{"compound": "Ti(N(CH₃)₂) adspecies on the Al-terminated (110) surface of Al₃Ti", "method": "rev-vdW-DF2", "remark": "the program warned about an electronic state", "total net Bader charge summed over the adsorbate atoms [e]": 0.02, "change in work function due to adsorption of one adsorbate per 1.4 nm² [eV]": -0.60, "largest harmonic frequency of the adsorbed species [cm^-1]": 2983}
{"compound": "SiClN(CH₃)₂ adsorbed on Si-terminated t-MoSi₂(112)", "method": "rev-vdW-DF2", "total net Bader charge summed over the adsorbate atoms [e]": -0.35, "change in work function due to adsorption of one adsorbate per 1.24 nm² [eV]": -0.64, "largest harmonic frequency of the adsorbed species [cm^-1]": 3029}
{"compound": "HNEt2 adsorbed on bare Mo(110)", "system": "coverage 0.89 per nm², intact", "method": "r2SCAN+rVV10", "q_ads (Bader, net) [e]": -0.01, "ΔWF on adsorption [eV]": -1.12}
{"compound": "HNMe2 adsorbed on bare Ge(100), with buckled dimers (p(2×2))", "system": "coverage 0.78 per nm², intact", "method": "r2SCAN+rVV10", "q_ads (Bader, net) [e]": 0.13, "vacuum-level change caused by the adsorbate [eV]": -0.85}
{"compound": "Co(NO) adsorbed on Co/Si-terminated CoSi(100)", "method": "rev-vdW-DF2", "total net Bader charge summed over the adsorbate atoms [e]": -0.60, "change in work function due to adsorption of one adsorbate per 1.17 nm² [eV]": 0.17, "largest harmonic frequency of the adsorbed species [cm^-1]": 1573}
{"compound": "W(CO)₆ on clean Si(100)-p(2×2) with buckled dimers", "system": "coverage 0.85 per nm², intact", "method": "r2SCAN+rVV10", "remark": "at best metastable, as a reacted form is lower in r2SCAN+rVV10", "q_ads (Bader, net) [e]": -1.58, "vacuum-level change caused by the adsorbate [eV]": -0.16}
{"compound": "NH on an a-SiO₂ surface with an OH density of 4.1 nm⁻²", "system": "coverage 0.69 per nm², intact", "method": "r2SCAN+rVV10", "remark": "one small patch, and a learned potential made the glass; the surface is metastable, as it has a lower form; at best metastable, as a reacted form is lower in r2SCAN+rVV10", "q_ads (Bader, net) [e]": 0.01, "vacuum-level change caused by the adsorbate [eV]": -0.14, "absolute Hirshfeld spin moment of the adsorbate [μ_B]": 1.92}
{"compound": "Mo(C₆H₆)₂ on 1 ML fcc-site H preadsorbed on Co(0001)", "system": "coverage 1.19 per nm², intact", "method": "r2SCAN+rVV10", "q_ads (Bader, net) [e]": 0.33, "ΔWF on adsorption [eV]": -2.02, "absolute Hirshfeld spin moment of the adsorbate [μ_B]": 0.37}